Computed values

- ordered Sc3.5In1.5N (Cmmm, #65): DFT-r2SCAN intensity reflection coefficient at 450 nm 49 %, intensity reflection coefficient at 550 nm 47 %, intensity reflection coefficient at 633 nm 49 %, intensity reflection coefficient at 650 nm 49 %
- Zr3Co2Zn9 (Immm): DFT-r2SCAN NN Zn–Zn separation 2.43 angstrom, minimum Co–Zn interatomic distance 2.50 angstrom, minimum Zr–Co interatomic distance 2.66 angstrom, minimum Zr–Zn interatomic distance 2.91 angstrom
- ordered Ba0.5Sr0.5Ir (Amm2, #38): DFT-r2SCAN unscreened Drude plasma energy 2.74 eV, lowest unscreened intraband plasma energy over electric-field directions 2.18 eV, lowest bulk plasmon energy 10.14 eV, solar absorptivity of the opaque material 59 %, visible light transmittance of a 10 nm film 31 %, width of the hyperbolic region 0.00 eV
- ScNi4Si2 (P42/mnm, #136): DFT-r2SCAN size of the Ni NMR quadrupolar coupling CQ 6.62 MHz, highest-frequency Ni NQR line 3.48 MHz, Vzz(Si) 1.73 ×10²¹ V/m², asymmetry parameter η of the Si EFG tensor 0.43